- NH3(ads) on Rh(111): rev-vdW-DF2 shortest N–Rh bond length between adsorbate and surface 2.14 Å, N–H bond distance in the adsorbate 1.02 Å